[HSE06] monoclinic zirconium dioxide, pair made of Nb substituting for Zr and Sr substituting for Zr, charge 0, spin 1/2, about C1 symmetry, nucleus: Zr with 7 O at 2.03 to 2.48 Å, 2.04 Å from the atom with the most spin (remark: this charge is never the stable one): ⁹¹Zr nuclear quadrupole coupling constant (NQCC) = 30.4 MHz, nuclear quadrupole coupling asymmetry η = 0.47, local spin population from Voronoi analysis = -0.018 electrons, spin-up minus spin-down s occupation in the atom's PAW sphere = -0.003 electrons, Np↑ − Np↓ in the atom's PAW sphere = -0.001 electrons, atomic d spin population ρd (PAW sphere) = -0.013 electrons